A neutral Ga vacancy in wurtzite GaN [P63mc] (36-atom cell) was studied in GGA-PBEsol, where its mean radial shift ⟨Δr⟩ of the defect's first neighbours (negative if inward) equals 0.184 Å and its max. displacement of host atoms equals 0.210 Å.

A neutral S vacancy (site 1 of 4) in ordered Ta0.75Nb0.25S2 [C2/m, no. 12] (24-atom supercell) was studied in PBE+D3(BJ), where its mean radial shift ⟨Δr⟩ of the defect's first neighbours (negative if inward) equals -0.050 Å and its max. displacement of host atoms equals 0.087 Å.

A neutral Sn-on-Pb antisite (site 3 of 3) in Pb3Sn2S4Se [Cm] (30-atom cell) was studied in GGA-PBE, where its mean radial shift ⟨Δr⟩ of the defect's first neighbours (negative if inward) equals -0.041 Å and its max. displacement of host atoms equals 0.090 Å.

A neutral Mo vacancy in MoN3W2 [P-6m2, no. 187] (+2% biaxial strain in the (0001) plane, 24-atom supercell) was studied in GGA-PBEsol, where its mean radial shift ⟨Δr⟩ of the defect's first neighbours (negative if inward) equals 0.023 Å and its max. displacement of host atoms equals 0.091 Å.

Within GGA-PBEsol, a neutral Se antisite on the Te site in ordered ZnSe0.5Te0.5 [Cm, no. 8] (-1.5% biaxial strain in the (11-20) plane, 32-atom supercell) is found to have a mean radial shift ⟨Δr⟩ of the defect's first neighbours (negative if inward) of -0.135 Å and a max. displacement of host atoms of 0.141 Å.

A neutral Sb vacancy in ordered In0.5Al0.5As0.75Sb0.25 [R3m, no. 160] (32-atom supercell) was studied in GGA-PBEsol, where its mean radial shift ⟨Δr⟩ of the defect's first neighbours (negative if inward) equals -0.276 Å and its max. displacement of host atoms equals 0.521 Å.

Within r²SCAN, a neutral Si vacancy (site 3 of 3) in C5GeSi6 [P31m, no. 157] (36-atom supercell) is found to have a mean radial shift ⟨Δr⟩ of the defect's first neighbours (negative if inward) of 0.059 Å and a max. displacement of host atoms of 1.825 Å.

A neutral Mg vacancy in MgZn2As2P4 [P-42m] (36-atom cell) was studied in r²SCAN, where its mean radial shift ⟨Δr⟩ of the defect's first neighbours (negative if inward) equals -0.136 Å and its max. displacement of host atoms equals 0.866 Å.

Within r²SCAN, a neutral N vacancy in MoN [P63/mmc] (32-atom cell) is found to have a mean radial shift ⟨Δr⟩ of the defect's first neighbours (negative if inward) of -0.009 Å and a max. displacement of host atoms of 0.058 Å.

Within r²SCAN, a neutral Si vacancy in willemite-II Si3N4 [I-43d] (28-atom cell) is found to have a mean radial shift ⟨Δr⟩ of the defect's first neighbours (negative if inward) of 0.132 Å and a max. displacement of host atoms of 0.152 Å.

Within LDA, a neutral Si vacancy in SnGe6Si [P3m1] (32-atom cell) is found to have a mean radial shift ⟨Δr⟩ of the defect's first neighbours (negative if inward) of -0.535 Å and a max. displacement of host atoms of 1.932 Å.

A neutral O vacancy (next to 1 Cd, 1 Fe and 4 Mg) in CdFeMg6O8 [P4/mmm, no. 123] (32-atom supercell) was studied in GGA-PBE, where its mean radial shift ⟨Δr⟩ of the defect's first neighbours (negative if inward) equals -0.082 Å and its max. displacement of host atoms equals 0.709 Å.

Within GGA-PBE, a neutral Sn vacancy in ordered Sn0.5Si0.5O2 [P-42_1m, no. 113] (24-atom supercell) is found to have a mean radial shift ⟨Δr⟩ of the defect's first neighbours (negative if inward) of 0.074 Å and a max. displacement of host atoms of 0.104 Å.

A neutral Si vacancy (site 1 of 5) in CSi5 [P3m1, no. 156] (24-atom supercell) was studied in GGA-PBEsol, where its mean radial shift ⟨Δr⟩ of the defect's first neighbours (negative if inward) equals -0.379 Å and its max. displacement of host atoms equals 0.447 Å.

Within GGA-PBEsol, a neutral Ti vacancy (site 4 of 6) in ordered Zr0.4Ti0.6 [Cm, no. 8] (30-atom supercell) is found to have a mean radial shift ⟨Δr⟩ of the defect's first neighbours (negative if inward) of 0.002 Å and a max. displacement of host atoms of 0.135 Å.

A neutral Si vacancy in A15 trichromium silicide (32-atom supercell) was studied in GGA-PBEsol, where its mean radial shift ⟨Δr⟩ of the defect's first neighbours (negative if inward) equals -0.056 Å and its max. displacement of host atoms equals 0.056 Å.